formula & symmetry & system & functional & remark & conduction-band effective mass [m_e] \\
\hline
PbPd2Lu2Li2Si & R3m, rhombohedral & - & DFT (PBEsol) & - & 0.38 \\
SO2Cl2 & Fdd2 & at 2 GPa & r²SCAN+D3(BJ) & doubtful: it relaxed to a cell whose proportions differ from the given one's by over 8% & 1.70 \\
In2Zn2S2Se3 & P-3m1, trigonal & - & DFT-LDA & doubtful: the gap is so narrow that the bands may be inverted & 0.09 \\
AgCs3Ge4 & Pmmn, orthorhombic & - & r2SCAN meta-GGA & - & 0.63 \\
ZrO2 & P3121, trigonal & - & DFT (PBEsol) & - & 0.64 \\
CoI2 & - & 2D form, on the lattice of CdI2 & r2SCAN meta-GGA & doubtful & 7.53 \\
TaYN2O & Pmc21, orthorhombic & - & r2SCAN meta-GGA & doubtful & 1.05 \\
Zn4Hg2Cd2SeS7 & Pm, monoclinic & +3% shear strain between [010] and [001] & DFT (PBEsol) & - & 0.09 \\
Zn3NaRbO4 & Cm, monoclinic & - & DFT (PBEsol) & - & 0.24 \\
C12H12N2Se2 & P-1, triclinic & - & DFT-LDA & - & 2.01 \\
C2As2F12N2Te4 & P21/c & at 4 GPa & r²SCAN+D4 & - & 1.09 \\
MoSeTe & Cm & -1.5% biaxial strain in the (100) plane & r²SCAN+rVV10 & doubtful & 0.53 \\
Mo2VReS8 & Imm2 & -1.2% biaxial strain in the (010) plane & r²SCAN+rVV10 & doubtful & 0.67 \\
SrCaNI & P63mc & - & BEEF-vdW & - & 0.27 \\
YbAsO4 & I41/amd & -1.5% uniaxial strain along [001] & HSE06 hybrid DFT & - & 0.42 \\
Zn3LiKO4 & Cm, monoclinic & +1.5% biaxial strain in the (001) plane, other dimensions held & DFT (PBEsol) & - & 0.28 \\